1. orthorhombic Y₃TaO₇ (yttrium tantalum oxide) (C222₁, No. 20), neutral tantalum vacancy (V_Ta), under tantalum-rich conditions: DFT (r2SCAN) formation energy 15.56 eV
2. rhombohedral Ba₂SrTeO₆ (R-3, No. 148), strontium vacancy (V_Sr), defect formation energy minimized over growth conditions: r2SCAN with HSE06 band edges formation energy with Fermi level in mid gap -0.23 eV
3. orthorhombic RuIrO₄ (ruthenium iridium oxide) (Cmmm, No. 65): DFT (r2SCAN) states at Fermi level with spin-orbit coupling 0.35 per eV per atom, cohesive energy with spin-orbit coupling 5.07 eV/atom
4. monoclinic RbLaW₂O₈ (rubidium lanthanum tungsten oxide) (C2/m, No. 12), lanthanum vacancy (V_La): r2SCAN with HSE06 band edges (remark: further charges may be stable) transition level above valence band (+3/+1) 0.67 eV, transition level below conduction band (+3/+1) 4.53 eV, transition level above valence band (+1/-2) 1.69 eV, transition level below conduction band (+1/-2) 3.51 eV, transition level above valence band (-2/-3) 1.72 eV, transition level below conduction band (-2/-3) 3.48 eV
5. tetragonal Cr₃GeN (P-42₁m, No. 113), neutral germanium vacancy (V_Ge), under germanium-rich conditions: DFT (r2SCAN) formation energy 1.57 eV
6. Na(H3PO4)(HSO4) (P21), (101) surface, ending in Na over H: r2SCAN+rVV10 filled surface states above valence top 0.71 eV, tensile surface stress averaged over directions 0.2 N/m
7. orthorhombic Li₂CdSnS₄ (lithium cadmium tin sulfide) (Pmn2₁, No. 31), fluorine-for-sulfur substitution (F_S), Wyck. 2a, frac. coords. 0 0.34 0.11: r2SCAN with HSE06 band edges (remark: further charges may be stable) emission width at 300 K (hole capture at charge -1) 0.52 eV
8. monoclinic BaZr₂F₁₀ (barium zirconium fluoride) (C2/c, No. 15): DFT (r2SCAN) formation energy -4.11 eV per atom
9. orthorhombic BaSr₂O₃ (barium strontium oxide) (Immm, No. 71), lanthanum-for-barium substitution (La_Ba): hybrid DFT (HSE06) transition level above valence band (+1/0) 3.92 eV, transition level below conduction band (+1/0) 0.00 eV
10. cubic intermetallic Ni₂MnIn(111) surface (Fm-3m, No. 225), a half layer of Ni termination above Mn: DFT (r2SCAN) work function 4.22 eV
11. monoclinic In₂Sn₃S₇ (indium tin sulfide) (P2₁/m, No. 11), (100) slab, S termination above SnS, from the bulk band edges: DFT (r2SCAN) ionization energy 5.65 eV
12. monoclinic V₂O₃(SeO₃)₂ (P2₁/c, No. 14), fluorine-for-oxygen substitution (F_O), Wyckoff 4e, x = 0.06, y = 0.54, z = 0.84: r2SCAN+rVV10 with HSE06 band edges (remark: further charges may be stable) unpaired electrons (charge +1) 0.00, unpaired electrons (charge 0) 1
13. triclinic Hf₂ON₂ (P1, No. 1), silicon-for-nitrogen substitution (Si_N), Wyckoff position 1a at (0.98, 0.2, 0.92), chemical potentials most favourable to the defect: r2SCAN with HSE06 band edges (remark: further charges may be stable) formation energy with Fermi level at valence band top (charge +3) 0.34 eV, formation energy with Fermi level at valence band top (charge +2) 2.49 eV, formation energy with Fermi level at valence band top (charge +1) 4.04 eV, formation energy with Fermi level at valence band top (charge 0) 6.40 eV, formation energy with Fermi level at valence band top (charge -1) 8.57 eV
14. Mn2TiO6 (C2/m): hybrid DFT (HSE06) calculated layer band gap 3.84 eV
15. hexagonal BaCuAs (barium copper arsenide) (P6₃/mmc, No. 194), (10-10) slab, a half layer of Ba termination above CuAs: r2SCAN+rVV10 outer atoms move out from slab middle (Ba) -0.11 Å
16. monoclinic intermetallic Y₂RhGa₃(001) surface (Cm, No. 8), YGa termination above Ga and, on the other side, YRh termination above Ga: DFT (r2SCAN) mean surface energy 1.18 J/m², mean tensile surface stress averaged over directions -0.2 N/m
17. stannite Cu₂HgSiTe₄, fluorine-for-tellurium substitution (F_Te): r2SCAN+rVV10 with HSE06 band edges transition level above valence band (+1/-1) 0.69 eV, transition level below conduction band (+1/-1) 0.15 eV
18. tetragonal BaC₄O₄(310) surface (I4/mcm, No. 140), O (out of CO₂) termination above a half layer of Ba, CO (out of CO₂) and C, from the bulk band edges: hybrid DFT (HSE06) electron affinity 1.74 eV
19. tetragonal Mg₄In₂N (magnesium indium nitride) (I4₁/amd, No. 141), (103) slab, Mg (out of Mg₂In) termination above MgIn (out of Mg₂In) and Mg₂InN: DFT (r2SCAN) tensile surface stress averaged over directions 0.8 N/m
20. tetragonal ZnBeGe₂N₄ (I-4, No. 82), aluminum-for-zinc substitution (Al_Zn), chemical potentials set by the host's decomposition products: r2SCAN with HSE06 band edges formation energy with Fermi level in mid gap 0.00 eV
21. CdSbS2Cl (Pnma), Li on Cd's site: hybrid DFT (HSE06) transition level above valence band (0/-1) 0.05 eV, transition level below conduction band (0/-1) 2.36 eV
22. Al2BiSb (I-42d), Al vacancy, in the growth that favours it most: r2SCAN+rVV10 with HSE06 band edges (remark: further charges may be stable) formation energy with Fermi level at valence band top (charge -1) 2.85 eV, formation energy with Fermi level at valence band top (charge -2) 3.26 eV, formation energy with Fermi level at valence band top (charge -3) 3.98 eV
23. wurtzite BeSe (P6₃mc, No. 186), oxygen-for-selenium substitution (O_Se): r2SCAN with HSE06 band edges zero phonon line (hole capture at charge -2) 2.94 eV, relaxation energy (hole capture at charge -2) 1.05 eV, emission peak if radiative (hole capture at charge -2) 1.89 eV, emission width at 300 K (hole capture at charge -2) 0.62 eV
24. tetragonal Fe₅Ga₂Si (iron gallium silicide) (I4/mmm, No. 139), (100) slab, Fe₅Ga₂Si termination above Fe₅Ga₂Si: DFT (r2SCAN) tensile surface stress averaged over directions 2.4 N/m
25. monoclinic Ba₂LaTaO₆ (barium lanthanum tantalum oxide) (P2₁/c, No. 14), zirconium-for-lanthanum substitution (Zr_La), defect formation energy minimized over growth conditions: r2SCAN with HSE06 band edges (remark: further charges may be stable) formation energy with Fermi level at valence band top (charge +1) -3.63 eV
26. Co2AlSi (Fm-3m), (100) surface, ending in half a plane of AlSi over 2 Co: DFT (r2SCAN) moment within spheres of topmost atoms (Co) 0.57 μB
27. orthorhombic Au₂(SeO₃)₂(SeO₄) (Cmc2₁, No. 36), hydrogen at an interstitial site (Hᵢ), chemical potentials set by the host's decomposition products: r2SCAN+rVV10 with HSE06 band edges (remark: further charges may be stable) formation energy with Fermi level in mid gap 0.12 eV
28. kesterite-type Cu₂MgSnSe₄, copper antisite on the magnesium site (Cu_Mg), defect formation energy minimized over growth conditions: r2SCAN with HSE06 band edges (remark: further charges may be stable) formation energy with Fermi level at valence band top (charge -1) 0.72 eV
29. Zr₀.₅Hf₀.₅N (Fm-3m, No. 225), random substitutional alloy: DFT (r2SCAN) mixing energy -5.6 meV/atom, interaction parameter -0.045 eV per shared site, density 10.45 g/cm³, volume above Vegard's law 0.1 %
30. ZnInAlO4 (Cmcm), Li on Zn's site, in the growth that favours it most: r2SCAN with HSE06 band edges (remark: further charges may be stable) formation energy with Fermi level in mid gap 0.75 eV
31. monoclinic InGaZnO₄ (indium gallium zinc oxide) (P2/m, No. 10), tungsten–vacancy defect pair (W_In–V_Zn), compositionally ordered alloy: hybrid DFT (HSE06) net spin moment (charge +2) 1 μB, net spin moment (charge +1) 0 μB, net spin moment (charge 0) 1 μB
32. tetragonal CaPt₂O₄ (calcium platinum oxide) (P4₂/mmc, No. 131), (210) slab, Ca termination above 2 O (out of PtO₄), CaPt (out of CaPt₂), PtO₂ (out of PtO₄) and Ca and, on the other side, 2 O (out of PtO₄) termination above Pt (out of CaPt₂), PtO₂ (out of PtO₄) and PtO₄: DFT (r2SCAN) mean surface energy 0.99 J/m², mean tensile surface stress averaged over directions 0.1 N/m